DFT (LDA) gives Pb substituting for Ga in In3GaP4 in P-4m2 (1 in 4) (remark: doubtful: it includes the strain energy of another functional's geometry) a ΔE$_{sub}$ of 1.62 eV.
MACE-MPA-0 (machine-learned potential) predicts that a Se substitutional on Sb in AlGa$_5$P$_4$Sb$_2$ in Pmm2 (1 of 8 replaced) has a ΔE$_{sub}$ of -0.77 eV.
DFT-r2SCAN gives a Ti substitutional on Ru (site 2 of 2) in six-layer hexagonal barium ruthenate (1 of 6 replaced) (remark: doubtful: the cells may be in different spin or electronic states, so their differences needn't come from the stated change) a ΔE$_{sub}$ of -7.95 eV.
vdW-DF2 predicts that Ru substituting for Ta in Ta2PdS6 in C2/m (1 in 6) has a ΔE$_{sub}$ of 3.29 eV.
rMS-RPBEl gives an I substitutional on S (2-fold site) in ordered In$_{0.5}$Al$_{0.5}$S in C2/m (1 of 16 replaced) (remark: doubtful: it includes the strain energy of another functional's geometry) a ΔE$_{sub}$ of 0.87 eV.
MACE-MPA-0 (machine-learned potential) predicts that a W substitutional on Sn in A15 SnTa$_3$ (1 of 8 replaced) has a ΔE$_{sub}$ of 0.71 eV.
PET-OMat-S (machine-learned potential) gives a Se substitutional on Te (3-fold site) in BiTeO$_4$ in P1 (1 of 8 replaced) a ΔE$_{sub}$ of 1.08 eV.
DFT-r2SCAN gives Te substituting for Bi (site 2 of 2) in BaBiO3 in P-1 (1 in 6) a ΔE$_{sub}$ of -1.01 eV.
DFT-PBEsol gives a Te substitutional on Sb (site 4 of 4) in In$_4$CdSb$_4$S in Cm (1 of 12 replaced) (remark: doubtful) a ΔE$_{sub}$ of -0.12 eV.
DFT-HSE06 gives an As substitutional on Sn in SnCuPd$_2$ in P4/mmm (1 of 8 replaced) a ΔE$_{sub}$ of 1.00 eV.
vdW-DF2 gives a Ge substitutional on Al in Al$_2$Mo$_5$Ti in P-4m2 (1 of 8 replaced) (remark: doubtful: it includes the strain energy of another functional's geometry) a ΔE$_{sub}$ of 0.66 eV.
vdW-DF2 gives a Se substitutional on As in SnCdPAs in I2$_1$2$_1$2$_1$ (1 of 8 replaced) (remark: doubtful: it includes the strain energy of another functional's geometry) a ΔE$_{sub}$ of -0.35 eV.
DFT-r2SCAN gives a S substitutional on O (site 1 of 4) in SnHf$_3$O$_8$ in P2 (1 of 16 replaced) a ΔE$_{sub}$ of 4.97 eV.
DFT-HSE06 predicts that a Pb substitutional on Si in titanium disilicide in P3$_2$12 (1 of 18 replaced) has a ΔE$_{sub}$ of 2.49 eV.
DFT-r2SCAN predicts that an Al substitutional on Sn in Sr2PbO4-type cadmium stannate (1 of 4 replaced) has a ΔE$_{sub}$ of -1.03 eV.
MACE-MPA-0 (machine-learned potential) gives a N substitutional on C (next to 3 Nb and 3 Ta) in TaNb$_2$VC$_4$ in R-3m (1 of 16 replaced) a ΔE$_{sub}$ of -1.04 eV.
r²SCAN+D3(BJ) predicts that a Hf substitutional on vanadium in a sheet of CdV$_2$Br$_6$ (1 of 10 replaced) (remark: doubtful: it includes the strain energy of another functional's geometry) has a ΔE$_{sub}$ of 1.11 eV.
DFT-HSE06 predicts that a Pd substitutional on Cu (next to 3 Cu and 3 Si) in Cu$_4$Ca$_2$SiGe in P-3m1 (1 of 16 replaced) has a ΔE$_{sub}$ of -1.15 eV.
rMS-RPBEl predicts that a Hg substitutional on Tl in TlPd$_3$H in Pm-3m (1 of 7 replaced) (remark: doubtful: it includes the strain energy of another functional's geometry) has a ΔE$_{sub}$ of 0.32 eV.
WC gives a Sn substitutional on Sb (site 1 of 4) in Ga$_2$In$_3$PSb$_4$ in Imm2 (1 of 12 replaced) (remark: doubtful: it includes the strain energy of another functional's geometry) a ΔE$_{sub}$ of 0.63 eV.
MACE-MPA-0 (machine-learned potential) gives a vanadium substitutional on Ir in B2 AlIr in Pm-3m (1 of 16 replaced) a ΔE$_{sub}$ of 1.55 eV.
r²SCAN+SOC predicts that a Hg substitutional on In (site 3 of 5) in In$_5$N$_3$P$_2$ in Cm (1 of 15 replaced) (remark: doubtful: it includes the strain energy of another functional's geometry) has a ΔE$_{sub}$ of 1.05 eV.
DFT-PBEsol gives a P substitutional on Bi in tetragonal scheelite BVO in I4$_1$/a (1 of 4 replaced) a ΔE$_{sub}$ of 0.76 eV.
SG4 predicts that Au substituting for Cu in Ir4Cu3O12 in Im-3 (1 in 6) has a ΔE$_{sub}$ of 1.50 eV.
DFT-r2SCAN predicts that an In substitutional on vanadium in V$_2$Ta Laves phase in Fd-3m (1 of 16 replaced) has a ΔE$_{sub}$ of 0.46 eV.
PET-OMAD-S (machine-learned potential) gives a Cl substitutional on Se (site 1 of 4) in Zn$_5$CdS$_2$Se$_4$ in P3m1 (1 of 12 replaced) a ΔE$_{sub}$ of 0.42 eV.
DFT-HSE06 predicts that In substituting for Al in Zr3CuAl3Si2 in P31m (1 in 9) has a ΔE$_{sub}$ of 1.02 eV.
DFT-r2SCAN predicts that a Zr substitutional on Sc in RuSc$_2$LiO$_6$ in P2$_1$/c (1 of 8 replaced) (remark: not the ground state) has a ΔE$_{sub}$ of -0.60 eV.
DFT (LDA) predicts that a Hg substitutional on Al (site 1 of 2) in ordered In$_{0.25}$Al$_{0.75}$P in P-4m2 (1 of 12 replaced) (remark: doubtful: it includes the strain energy of another functional's geometry) has a ΔE$_{sub}$ of 2.26 eV.
DFT-r2SCAN predicts that an As substitutional on O (site 8 of 8) in silica in C2/m (1 of 24 replaced) has a ΔE$_{sub}$ of 6.33 eV.
DFT-r2SCAN gives a Mg substitutional on In in InIr$_3$B in R-3m (1 of 7 replaced) a ΔE$_{sub}$ of -1.02 eV.
DFT-HSE06 predicts that an Al substitutional on Ge in SnIr$_2$LaGe in P4/nmm (1 of 8 replaced) has a ΔE$_{sub}$ of -0.14 eV.